Computed values

r2SCAN+rVV10 run on α-cristobalite SiO2(101) with OSi(CH3)3 and OH surface densities of 2.4 and 2.4 nm⁻², respectively, band of the antisymmetric C-H stretch of CH3 bonded to Si (5 modes per cell) at the reacting site after the step O-H* + HfCl4 → O-HfCl3* + HCl, 1.6 nm² cell (remark: one of several forms of this termination; the product may have lower forms) finished: ⟨d⟩ of the stretching bonds = 1.093 Å, Cartesian force constant of the bonded pair projected onto the bond axis = 30.4 eV/Å²